Computed values

Compound, Space group, Case, Theory, Mean density of states in a window of roughly ±0.2 eV centred on EF [states/eV per atom], E(ε) − E(0) [meV atom⁻¹], ⟨σ∥⟩ (tension positive) [GPa]
UNi4Al, "F-43m, No. 216", "+3% biaxial strain in (001), no Poisson relaxation", r2SCAN, 1.362, 27.90, 10.39